Relaxed structures from a DFT study of perovskite CaTiO3 with 1 La for Ca and 1 K for Ca in 8 formula units; lowest arrangement found, stress-free

They can include metastable forms, forms that only their symmetry keeps from distorting, and reference structures, such as a clean host or a free molecule. Many lattices were held, and may come from another functional. Learned potentials proposed many of the starting structures, and made any amorphous part.

A crystal, started in the perovskite structure (Ca6KLaTi8O24), loosely relaxed in PBEsol with the lattice free:
{"group": "Pmm2", "cell": {"a": 7.632, "b": 7.638, "c": 7.776}, "sites": [["Ca", "1a", 0, 0, 0.4493], ["Ca", "1a", 0, 0, 0.9961], ["Ca", "1b", 0, 0.5, 0.4699], ["Ca", "1c", 0.5, 0, 0.5133], ["Ca", "1d", 0.5, 0.5, 0.49], ["Ca", "1d", 0.5, 0.5, 0.9443], ["K", "1c", 0.5, 0, 0.01], ["La", "1b", 0, 0.5, 0.9792], ["O", "2e", 0.2111, 0, 0.2188], ["O", "2e", 0.2745, 0, 0.7723], ["O", "2f", 0.2107, 0.5, 0.7217], ["O", "2f", 0.2714, 0.5, 0.2993], ["O", "2g", 0, 0.2265, 0.802], ["O", "2g", 0, 0.2872, 0.2267], ["O", "2h", 0.5, 0.2197, 0.2984], ["O", "2h", 0.5, 0.2825, 0.7127], ["O", "4i", 0.2111, 0.2161, 0.5031], ["O", "4i", 0.2784, 0.2952, 0.0058], ["Ti", "4i", 0.2451, 0.244, 0.7331], ["Ti", "4i", 0.2565, 0.2532, 0.2383]]}

A crystal, started in the perovskite structure (Ca6KLaTi8O24), loosely relaxed in PBEsol with the lattice free:
{"group": "Pmm2", "cell": {"a": 7.642, "b": 7.643, "c": 7.743}, "sites": [["Ca", "1a", 0, 0, 0.5078], ["Ca", "1a", 0, 0, 0.9553], ["Ca", "1b", 0, 0.5, 0.4757], ["Ca", "1c", 0.5, 0, 0.52], ["Ca", "1d", 0.5, 0.5, 0.4534], ["Ca", "1d", 0.5, 0.5, 0.9929], ["K", "1b", 0, 0.5, 0.9876], ["La", "1c", 0.5, 0, 0.018], ["O", "2e", 0.2197, 0, 0.722], ["O", "2e", 0.2952, 0, 0.2876], ["O", "2f", 0.2234, 0.5, 0.2487], ["O", "2f", 0.284, 0.5, 0.7874], ["O", "2g", 0, 0.2234, 0.3037], ["O", "2g", 0, 0.2782, 0.7115], ["O", "2h", 0.5, 0.2128, 0.7902], ["O", "2h", 0.5, 0.2841, 0.2104], ["O", "4i", 0.2206, 0.2092, 0.0088], ["O", "4i", 0.2948, 0.2753, 0.5062], ["Ti", "4i", 0.2448, 0.2478, 0.2443], ["Ti", "4i", 0.252, 0.2565, 0.7384]]}

A crystal, started in the perovskite structure (Ca6KLaTi8O24), relaxed in PBEsol with the lattice free:
{"group": "R3", "cell": {"a": 10.855, "c": 13.306}, "sites": [["Ca", "9b", 0.1505, 0.3469, 0.3539], ["Ca", "9b", 0.1604, 0.3446, 0.849], ["K", "3a", 0, 0, 0.5071], ["La", "3a", 0, 0, 0.0088], ["O", "9b", 0.0241, 0.7768, 0.9794], ["O", "9b", 0.0241, 0.7547, 0.4794], ["O", "9b", 0.0484, 0.8885, 0.163], ["O", "9b", 0.0486, 0.88, 0.6706], ["O", "9b", 0.0903, 0.4012, 0.1906], ["O", "9b", 0.0978, 0.4066, 0.6919], ["O", "9b", 0.163, 0.0431, 0.838], ["O", "9b", 0.171, 0.052, 0.3321], ["Ti", "3a", 0, 0, 0.2638], ["Ti", "3a", 0, 0, 0.7613], ["Ti", "9b", 0.002, 0.5082, 0.2619], ["Ti", "9b", 0.1618, 0.8267, 0.0962]]}

A crystal, started in the perovskite structure (Ca6KLaTi8O24), relaxed in r2SCAN+rVV10 with the lattice free:
{"group": "R3", "cell": {"a": 10.867, "c": 13.32}, "sites": [["Ca", "9b", 0.1521, 0.345, 0.3522], ["Ca", "9b", 0.1617, 0.3432, 0.8476], ["K", "3a", 0, 0, 0.5069], ["La", "3a", 0, 0, 0.0084], ["O", "9b", 0.0231, 0.7747, 0.9803], ["O", "9b", 0.0234, 0.7541, 0.4803], ["O", "9b", 0.0495, 0.8806, 0.6712], ["O", "9b", 0.0498, 0.8889, 0.1642], ["O", "9b", 0.0904, 0.4019, 0.1906], ["O", "9b", 0.0971, 0.4066, 0.6917], ["O", "9b", 0.163, 0.0442, 0.8383], ["O", "9b", 0.1708, 0.0529, 0.3327], ["Ti", "3a", 0, 0, 0.2636], ["Ti", "3a", 0, 0, 0.7607], ["Ti", "9b", 0.0024, 0.5076, 0.2615], ["Ti", "9b", 0.1627, 0.8271, 0.0959]]}

A crystal, started in the perovskite structure (Ca6KLaTi8O24), relaxed in LDA with the lattice free:
{"group": "R3", "cell": {"a": 10.75, "c": 13.165}, "sites": [["Ca", "9b", 0.1501, 0.3477, 0.3538], ["Ca", "9b", 0.1604, 0.3452, 0.849], ["K", "3a", 0, 0, 0.5068], ["La", "3a", 0, 0, 0.0079], ["O", "9b", 0.0248, 0.7774, 0.9793], ["O", "9b", 0.0251, 0.7552, 0.479], ["O", "9b", 0.0479, 0.8799, 0.6708], ["O", "9b", 0.048, 0.8882, 0.1636], ["O", "9b", 0.0903, 0.4014, 0.1915], ["O", "9b", 0.0978, 0.4064, 0.6928], ["O", "9b", 0.1632, 0.0425, 0.8386], ["O", "9b", 0.1715, 0.0512, 0.3325], ["Ti", "3a", 0, 0, 0.2632], ["Ti", "3a", 0, 0, 0.7601], ["Ti", "9b", 0.002, 0.5079, 0.2608], ["Ti", "9b", 0.162, 0.8269, 0.0954]]}
